Computed values

DFT (r2SCAN) predicts that Tl2MgSiTeSe3 in Cm has a crystal density of 5.965 g/cm³, a mean nearest-neighbour distance of 2.599 angstrom, an a-axis length of 6.639 angstrom, a cell parameter along the b axis of 11.90 angstrom, a c of 6.609 angstrom and an angle between the a and c axes of the conventional cell of 118.3 deg. DFT (PBEsol) gives Pt on the Ir site (Pt_{Ir}) (site 2 of 2) in IrMg3O6 in R-3 (sublattice concentration 1/4) (remark: not the ground state; doubtful: two programs disagree under PBEsol) a substitution energy E_sub of 1.1 eV. DFT (PBEsol) predicts that Cd6Se4TeS in C222 (remark: doubtful: it relaxed to a cell whose proportions differ from the given one's by over 8%) has a longitudinal sound velocity vl (polycrystalline) of 3.590 km s⁻¹, a polycrystalline transverse sound velocity of 1.655 km s⁻¹ and a Debye temperature from elastic constants of 181.7 K. PET-OMAD-S+D3(BJ) (machine-learned potential) gives Sc on the La site (Sc_{La}) in ZnLaSbS in R-3m (sublattice concentration 1/8) a substitution energy E_sub of 0.8 eV. r2SCAN+SOC predicts that Bi4ZnRh in P4/mmm has a calculated band-gap energy of 0.0 eV. DFT (r2SCAN) predicts that As on the Si site (As_{Si}) (3-fold site) in Ni2Hf2Si3 in P21/m (sublattice concentration 1/12) has a density of electronic states g(E) within roughly 0.4 eV on either side of the Fermi level of 0.396 states/eV per atom. rVV10 predicts that a freestanding sheet of AsP in P3m1 (2 ML) (remark: doubtful) has an ionization potential (IP) of 5.8 eV. DFT (PBEsol) gives GaPd2Pt2Fe4Si2Ge in I4mm a calculated band-gap energy of 0.0 eV. RS-DDH+SOC predicts that Cd substituting for Zn (site 4 of 7) in Zn7S4Se3 in Cm (1 in 14) has a calculated max. energy gap near EF of 2.583 eV and a calculated ε(lowest unoccupied) − ε(highest occupied) of 2.583 eV. DFT (PBEsol) predicts that the (0001) hcp Ca surface in P63/mmc (16.0 Å slab) has a density of electronic states g(E) within roughly 0.2 eV on either side of the Fermi level of 1.382 states/eV per atom. PET-OMAD-S (machine-learned potential) predicts that Nb on the Ti site (Nb_{Ti}) (8-fold site) in D88 Ti5Si3 (sublattice concentration 1/30) has a substitution energy E_sub of 0.2 eV. HSE12 predicts that Pt on the Sn site (Pt_{Sn}) in Sn6SiO8 in I-4m2 (sublattice concentration 1/12) has a calculated ε(lowest unoccupied) − ε(highest occupied) of 1.031 eV. DFT (PBEsol) gives the (100) surface of Pr2BiO2 in I4/mmm (5.9 Å film) (remark: doubtful) a density of electronic states g(E) within roughly 0.2 eV on either side of the Fermi level of 2.507 states/eV per atom. rMS-RPBEl gives La8AsSe4S3 in R-3m a density of electronic states g(E) within roughly 0.4 eV on either side of the Fermi level of 0.491 states/eV per atom. DFT (r2SCAN) gives the (010) Sn2Zn2La3 surface in Immm (9.0 Å slab) a work function φ of 3.2 eV. HSE12s gives the (10-10) NiPo surface in P63/mmc (14.4 Å slab) a calculated band-gap energy of 0.0 eV. B3LYP predicts that neutral interstitial I (I_{i}) in Ra2AsI in R-3m (28 atoms/cell) (remark: doubtful: differences from other cells or methods may come from unequal k-meshes, smearings or other settings) has a largest atomic spin magnetic moment of 0.324 Bohr magnetons. OFR2 gives Cr4Ga in I4/m a density of electronic states g(E) within roughly 0.2 eV on either side of the Fermi level of 0.707 states/eV per atom. DFT (r2SCAN) predicts that a neutral C monovacancy (V_{C}) (next to 3 Nb and 3 Ta) in ordered Ta1.25Nb0.75C in Cm (36 atoms/cell) has a density of electronic states g(E) within roughly 0.4 eV on either side of the Fermi level of 0.382 states/eV per atom. DFT (PBEsol) predicts that neutral antisite Zr on the Ru sublattice (Zr_{Ru}) in AlIrRuZr in F-43m (32-atom host supercell, chemical potentials taken from the elemental phases) has an E_f of 2.4 eV. hybrid DFT (HSE06) predicts that In3AsS3 in Cm has a calculated band-gap energy of 1.1 eV. DFT (PBEsol) predicts that a neutral O vacancy in Eu3B2O6 in R-3c (44-atom cell, from the pure elements) has an E_f of 6.1 eV. hybrid DFT (HSE06) predicts that Zn6NbTi5 in Immm has a calculated band-gap energy of 0.0 eV. hybrid DFT (HSE06) gives the (100) SnFr2I4 surface in I4/mmm (9.2 Å slab) a mean nearest-neighbour distance of 3.342 angstrom, a height difference between the highest and lowest nuclei in the film of 6.389 angstrom and a closest atom–atom distance of 3.008 angstrom. DFT (r2SCAN) predicts that the (10-10) Ga3RhIr2Zr3 surface in P-62m (12.4 Å slab) has a mean nearest-neighbour distance of 2.625 angstrom, a height difference between the highest and lowest nuclei in the film of 10.67 angstrom and a closest atom–atom distance of 2.551 angstrom. DFT (r2SCAN) predicts that W2V2CN3 in Fmm2 has a density of electronic states g(E) within roughly 0.4 eV on either side of the Fermi level of 0.294 states/eV per atom. EAM (force field) predicts that Ni2Pt2Co in R3m has an elastic tensor component C44 of 60.47 GPa, a Poisson's ratio νH in the Hill approximation of 0.353, a longitudinal sound velocity vl (polycrystalline) of 4.268 km s⁻¹, a polycrystalline transverse sound velocity of 2.032 km s⁻¹ and a Debye temperature from elastic constants of 291.6 K. PBEsol+DMFT gives CrGaB2O6 in R-3 a highest long-lived on-site d-electron moment in the paramagnetic (PM) phase of 2.972 Bohr magnetons and a max. d-shell μ_inst of 3.100 Bohr magnetons. DFT (PBEsol) predicts that Ag on the Rh site (Ag_{Rh}) in C15 Rh2La (sublattice concentration 1/16) (remark: doubtful: the average over energy may be far from the value at the Fermi level itself, and can even change the other way) has a density of electronic states g(E) within roughly 0.4 eV on either side of the Fermi level of 0.613 states/eV per atom. DFT (r2SCAN) gives Pd4Au4Bi in I4/mmm a formation enthalpy of -0.1 eV atom⁻¹. PET-OMAD-S (machine-learned potential) gives ZnCa2NSb in P4/mmm an elastic tensor component C44 of 65.40 GPa, a Poisson's ratio νH in the Hill approximation of 0.197, a longitudinal sound velocity vl (polycrystalline) of 5.467 km s⁻¹, a polycrystalline transverse sound velocity of 3.358 km s⁻¹ and a Debye temperature from elastic constants of 410.9 K. PET-MAD-S 1.6 (machine-learned potential) gives the (101) surface of BaScAs in P4/nmm (11.9 Å film) a γ_surf of 0.8 J/m^2.